Cd3Sc (space group P6_3/mmc) by r²SCAN → minimum Cd–Cd interatomic distance 3.04 Å, shortest Sc–Cd distance 3.04 Å
OsCsH2Br8 (space group P-1) by r²SCAN+rVV10 → band gap pressure coefficient -62.9 meV/GPa, theoretical bandgap volume deformation potential α_V 0.76 eV, theoretical derivative of the smallest direct gap with respect to ln V 1.14 eV, logarithmic derivative of the magnetic moment with respect to volume 0.25, hydrostatic bulk modulus 12.1 GPa